Computed values

bare MgO(100), surface Mg atom (bonded to 5 O, and to F of the adsorbate; level with the adsorbate-free surface's top heavy atom; one of 3 alike) beside intact adsorbed hexafluorobutadiene, coverage 0.71 per nm² by r²SCAN+rVV10 (remark: at best metastable, as a reacted form is lower) => shortest Mg-O bond distance 1.99 Å, longest Mg-O bond distance 2.15 Å, bond length between surface Mg and adsorbate F 2.22 Å